First-principles data

- otherwise H-covered Si(001)-2×1 with unrebonded SB steps, reaction SiH2(g) → SiH2* (addition to dangling bonds; the Si atom bridges the two sites) at two neighbouring atoms of a step's edge (bare Si and bare Si), 4.73 nm² cell: r²SCAN+rVV10 (remark: not checked against measurements; a structure isn't fully relaxed; its electronic state is in doubt; one of the step's bonds has already formed) adsorption energy before reaction (negative if bound) -2.73 eV
- WSi2 (I4/mmm), free-standing 0.45 nm thick (110) film, 2 atomic layers, 300 K, current along [1-10]: PBEsol + non-self-consistent spin-orbit coupling on rescaled r²SCAN geometries (remark: not checked against measurements) ballistic conductance per width (Fermi level shifted by -0.2 eV) 2.70 G₀/nm, ballistic conductance per width (Fermi level shifted by -0.1 eV) 2.68 G₀/nm, ballistic conductance per width (Fermi level shifted by +0.1 eV) 4.04 G₀/nm, ballistic conductance per width (Fermi level shifted by +0.2 eV) 4.03 G₀/nm
- amorphous InGaZnO_x (In/Ga/Zn molar ratio 2/2/1), In atom (bonded to 5 O; 2.66 Å from the defect) at interstitial H (charge -1; as a hydroxyl; nearest metals Zn at 2.5 Å, Ga at 2.5 Å, In at 2.7 Å, Ga at 2.8 Å and Ga at 2.8 Å): DFT (r2SCAN) (remark: not checked against measurements; a learned potential made the glass; metals trap two of the electrons, and in HSE06 such forms are almost never as stable as charge +1; without the cell's charged background, about 0.2 eV higher per unit of positive charge; with the core hole its sign may differ) initial-state In 1s binding-energy shift (relative to its element's mean in the defect-free film) 0.12 eV, initial-state In 1s binding-energy shift (relative to the same atom without the defect) -0.46 eV
- HfO2(001) (monoclinic phase, bare surface), etch step CH3F(g) → CH3 (on 1 O) + F (on 2 Hf) (CH3F breaking its C-F bond), 1.06 nm² cell: transition-state theory on r²SCAN+rVV10 (remark: not checked against measurements; the surface is metastable, as it has a lower form) log10 of the rate of crossing the barrier in s⁻¹ (from the gas at 1 Torr, per free site, 250 °C) -1.1, log10 of the rate of crossing the barrier in s⁻¹ (from the gas at 1 Torr, per free site, 600 °C) 0.3, log10 of the rate constant of crossing the barrier in s⁻¹ (from the adsorbed state, 25 °C) -7.2, log10 of the rate constant of crossing the barrier in s⁻¹ (from the adsorbed state, 250 °C) 1.2, log10 of the rate constant of crossing the barrier in s⁻¹ (from the adsorbed state, 600 °C) 5.7
- orthorhombic iridium monosilicide (Pnma), freestanding 0.42-nm-thick (101)-oriented thin film, 6 atomic layers, both faces Ir-terminated and cut 0.21 Å above the next Si layer: RPBE on rescaled r²SCAN geometries (remark: not checked against measurements; partly reconstructed from the ideal cut) excess energy over the bulk crystal (0 K) 0.707 eV/atom, excess energy per nominal surface area (0 K) 1.63 J/m²
- zincblende SiGe, interstitial carbon (C_i), an ordered alloy, in its lowest form at each charge: hybrid DFT (HSE06) (remark: not checked against measurements) transition level above the valence band top at a hydrostatic volume change of -1.5% (0/-1) 0.835 eV, transition level above the valence band top at a hydrostatic volume change of +1.5% (0/-1) 0.849 eV, transition level above the valence band top at -2% biaxial strain in the (001) plane in the most favourable orientation (0/-1) 0.694 eV, transition level above the valence band top at +2% biaxial strain in the (001) plane in the most favourable orientation (0/-1) 0.709 eV, transition level above the valence band top at -1% strain under uniaxial stress along [110] in the most favourable orientation (0/-1) 0.762 eV, transition level above the valence band top at +1% strain under uniaxial stress along [110] in the most favourable orientation (0/-1) 0.802 eV
- the gas-phase reaction GaH2(OMe) → GaH3 + HCHO: CCSD(T)//PBE0-D3(BJ) (remark: not checked against measurements; the saddle lies below the separated products) activation enthalpy at 298 K (one step) 146.3 kJ/mol
- fluorinated rutile SnO2(110), with 9.3 F per nm², reaction Sn* + F* + H2(g) → SnH* + HF(g) at a top Sn atom (originally bonded to 5 O and 1 F), 1.29 nm² cell: rev-vdW-DF2//r²SCAN+rVV10 (remark: not checked against measurements; a state may be metastable; sensitive to the slab's thickness) reaction energy of the ligand's uptake 0.33 eV
- crystalline germanium (Fd-3m) with 6.8×10²⁰ cm⁻³ of gallium impurities occupying 1.56% of the lattice sites, periodic array of neutral dopants, at the undoped r2SCAN lattice, no spin-orbit coupling, conduction band edge taken at L: LAK on r²SCAN geometries (remark: the same calculation in HSE06 missed its lab check) computed change in the band gap (undoped host with as many holes in jellium) 0.003 eV, rise of the absorption edge (undoped host with as many holes in jellium) 0.592 eV, optical effective mass (undoped host with as many holes in jellium) 0.297 m_e, unscreened plasma energy (undoped host with as many holes in jellium) 1.78 eV
- W(110)/a-SiO2/W(110) MIM structure with 1.8 added oxygen atoms per nm², O atom (bonded to 1 Si at 1.64 Å and 2 W at 2.18 Å; 1.7 Å into the amorphous SiO2 from the electrode's outer plane) in a stack: PBEsol ΔSCF on r²SCAN geometries (remark: atoms' shifts narrowly missed their lab check; one small model of the interface; the stack has a lower, rebuilt form; the shift's zero is unsure by a few tenths of an eV) core-level O 1s binding-energy shift (relative to the mean line 3 to 5.5 Å from the metal in the amorphous SiO2) -1.26 eV, initial-state part of the O 1s shift (relative to the mean line 3 to 5.5 Å from the metal in the amorphous SiO2) 0.34 eV, final-state (screening) part of the O 1s shift (relative to the mean line 3 to 5.5 Å from the metal in the amorphous SiO2) -1.60 eV
- gas-phase electron-impact dissociative ionization SrCl + e⁻ → Sr⁺ + Cl + 2e⁻: PBE0-D3(BJ)//ωB97X-D3(BJ) (remark: not checked against measurements) thermochemical threshold energy at 0 K 9.97 eV
- a-Al2O3 on a-In3GaZn2O8, In atom (bonded to 5 O at 2.05 to 2.18 Å; 2.5 Å from the defect's centre; 5.0 Å into the amorphous In3GaZn2O8 from the interface) at an O vacancy with added F (charge +1; 2.6 Å into the amorphous In3GaZn2O8 from the interface) in a stack: HSE06 ΔSCF (remark: atoms' shifts narrowly missed their lab check; one small model of the interface) core-level In 3d binding-energy shift (relative to the same atom without the defect) 0.46 eV
- gaseous SeO3⁻, doublet, anion of: selenium trioxide: ωB97X-D3(BJ) harmonic wavenumber (mode 1 of 6 in ascending order) 347 cm-1, harmonic wavenumber (mode 2 of 6 in ascending order) 347 cm-1, harmonic wavenumber (mode 3 of 6 in ascending order) 374 cm-1, harmonic wavenumber (mode 4 of 6 in ascending order) 876 cm-1, harmonic wavenumber (mode 5 of 6 in ascending order) 893 cm-1, harmonic wavenumber (mode 6 of 6 in ascending order) 893 cm-1
- amorphous In-Ga-Zn oxide (In:Ga:Zn = 1:1:4), O atom (of a hydroxyl; neighbours Zn at 2.04 Å (which has 5 O), Zn at 2.05 Å (4 O), In at 2.14 Å (5 O); H at 0.991 Å; 0.99 Å from the defect) at interstitial H (charge +1; as a hydroxyl; nearest metals In at 2.5 Å, Zn at 2.5 Å, Zn at 2.5 Å, Zn at 2.7 Å and In at 2.8 Å): DFT (r2SCAN) (remark: not checked against measurements; a learned potential made the glass; includes a lasting rearrangement of the glass; without the cell's charged background, about 0.2 eV higher per unit of positive charge; with the core hole its sign may differ) initial-state O 1s binding-energy shift (relative to its element's mean in the defect-free film) 0.73 eV, initial-state O 1s binding-energy shift (relative to the same atom without the defect) 1.14 eV
- reaction Cu(dmap)* → Cu* + dmap* on Al-terminated θ-CuAl2(001), dmap: 1-dimethylamino-2-propoxide: harmonic transition-state theory on r²SCAN+rVV10//rev-vdW-DF2 (remark: the same calculation in rev-vdW-DF2 missed its lab check on barriers; the surface itself rearranges; the saddle has no imaginary mode on a rigid slab) log10 of the backward rate constant in s⁻¹ (300 °C, per site at unit coverages) 7.5
- interstitial H in amorphous In-Ga-Zn-O with an In:Ga:Zn atomic ratio of 3:1:2, 168-atom sample no. 1: HISS + transition-state theory with r²SCAN prefactors (remark: a learned potential made the glass; the activation energy is too high, to judge by measurements) activation energy of the defect's diffusivity (charge +1, 100 to 400 °C) 0.93 eV, log10 of the diffusivity's Arrhenius prefactor in cm²/s (charge +1, 100 to 400 °C) -2.6